Calculated properties

ωB97M-V//ωB97X-D3(BJ) run on gas-phase dissociation InF3(PMe3)⁺ (in loosely held pieces) → InF2(PMe3) + F⁺ (remark: not checked against measurements) finished: dissociation energy at 0 K = 13.30 eV
PBEsol ΔSCF on r²SCAN+rVV10 geometries run on clean TiN(100) surface, F atom (bonded to Mo; 2.7 Å above the adsorbate-free surface's top heavy atom) of intact adsorbed MoF6, coverage 0.86 per nm² (remark: its lab check passed, but had no case like this) finished: fluorine 1s electron binding energy below the Fermi level after calibration against a single experimental peak = 683.46 eV
HSE06 on r²SCAN+rVV10 geometries run on unsupported 6-cation-layer ZrO₂ (100) slab cleaved from the monoclinic P21/c phase, with 2 NH3 taken up on each face per 28 Å² cell (remark: not checked against measurements) finished: surface energy γ (mean of both faces, relative to the crystal and free NH3 at 0 K) = 0.57 J/m^2, relative energy ΔE taking the bulk m-phase (P21/c) and isolated NH₃ at 0 K as zero = 164.6 meV per cation, adsorption energy per NH₃ relative to the bare film (negative if favorable) = -0.910 eV
CCSD(T)//ωB97X-D3(BJ) run on SeBr⁻ formation by electron attachment to gas-phase SeHBr with loss of a neutral hydrogen atom (remark: not checked against measurements) finished: minimum energy thermochemically required for the reaction at 0 K = 0.53 eV
DD-PBE0 on HSE06 geometries run on alpha-quartz SiO₂, nearest-neighbor Mg_Si–N_O pair, charge +1, spin 1, about C1 symmetry, nucleus: Si with 4 O at 1.59 to 1.83 Å, 2.92 Å from the atom with the most spin finished: Voronoi spin population of the atom = 0.018 electrons
r2SCAN run on monoclinic HfO₂ (P2₁/c), nearest-neighbor Si_Hf–Oᵢ pair, charge -2, at a 3-fold site of O, C1 symmetry, local vibrational mode: the 2nd highest of 3 (remark: its lab check passed, but had no case like this) finished: harmonic vibrational frequency = 901 1/cm, harmonic frequency with the defect's ²⁸Si replaced by ³⁰Si = 892 1/cm
optB88-vdW//r²SCAN+rVV10 run on bare Cu(111), reaction HfCp(NMe2)3 → C11H22HfN3* + H* (by C-H scission; HfCp(NMe2)3 = (cyclopentadienyl)tris(dimethylamido)hafnium) at a full inhibitor layer of acetic acid (bound by AcOH → C2H3O2* + ½ H2; 6.7 per nm²), 1.48 nm² cell (remark: not checked against measurements; a product has no bond to the surface, and might desorb; the inhibitors move aside, over an unknown barrier) finished: ΔE, separated reactants → adsorbed products = 0.66 eV
optB88-vdW//rev-vdW-DF2 run on CH₂C* dissociation into CH₂* and C* on Mo(321) (remark: the same calculation in rev-vdW-DF2 missed its lab check) finished: energy barrier for the surface reaction from the adsorbed initial state = 1.10 eV
rev-vdW-DF2 run on the reaction Mo(N(CH3)2)(NH3)* → Mo(N(CH3)2)(NH2)* + H* on Mo/N-terminated β-Mo2N(001) (remark: this method missed its lab check) finished: energy barrier for the surface reaction from the adsorbed initial state = 0.62 eV
r²SCAN with semicore states run on amorphous mixed oxide of indium, gallium and zinc in the atomic proportions 10:1:1, In atom (bonded to 5 O at 2.06 to 2.17 Å), defect-free, quenched sample 1 (remark: such values missed their lab check, which had only other elements; a learned potential made the glass) finished: ¹¹⁵In NQCC (C_Q) = -172 MHz
a collision-limit estimate on ωB97M(2)//PBE0-D3(BJ) run on the gas-phase reaction In(NH2)(NMe2)2 → In(NH2)(NMe2) + NMe2 (remark: not checked against measurements) finished: upper-limit estimate of log10(k∞ / s⁻¹) at T = 200 °C = -7.7, upper-limit estimate of log10(k∞ / s⁻¹) at T = 300 °C = -3.0, upper-limit estimate of log10(k∞ / s⁻¹) at T = 400 °C = 0.3
scalar-relativistic LDA run on isolated neutral Fe–Pb diatomic system, lowest electronic state found, head-on collision, by centre-of-mass energy (remark: not checked against measurements) finished: minimum internuclear distance at a collision energy of 300 eV = 0.893 Å, minimum internuclear distance at a collision energy of 1000 eV = 0.660 Å, minimum internuclear distance at a collision energy of 3000 eV = 0.4812 Å
ωB97M-V/SMD//B3LYP-D4 run on cleavage of the Si–Si bond in the Si cluster model SiHF₂-SiH₃ by aqueous OH⁻, 3 further explicit waters, etchant at 1 mol/L, associative path (remark: this method missed its lab check; no saddle was found, so a constrained structure stands in for it) finished: Eel(TS1) − Eel(separated reactants) for Si–O bond formation with H transfer = -22.4 kJ/mol
r²SCAN+rVV10 run on MeCHO adsorbed on 4H-SiC(0001), with one OH on each top Si atom, coverage 1.02 per nm², intact (remark: an idealized termination) finished: O-H(surf)···O hydrogen bond length (shortest, H···O) = 1.75 Å, largest adsorption-induced change in C-O bond length = 0.011 Å, largest adsorption-induced change in C-H bond length = -0.009 Å, largest change in C–C bond distance upon adsorption = -0.007 Å
r²SCAN-D4//ωB97X-D3(BJ) run on gas-phase dissociative ionization e⁻ + SnMe3(vinyl) → SnMe3⁺ + C2H3 + 2 e⁻ (remark: not checked against measurements) finished: minimum energy thermochemically required for the reaction at 0 K = 9.41 eV
harmonic transition-state theory on rev-vdW-DF2 run on elementary step SiH₂F* → SiH₂* + F* on the Si-terminated (011) surface of PtSi (axes b < a < c) (remark: this method missed its lab check on barriers) finished: log10 of the rate constant of the forward reaction in s⁻¹ at 200 °C = 6.3, log10 of the rate constant of the forward reaction in s⁻¹ at 300 °C = 7.3, log10 of the rate constant of the forward reaction in s⁻¹ at 400 °C = 8.0, log10(k_rev/s⁻¹) at 300 °C, per site at unit coverages = 4.8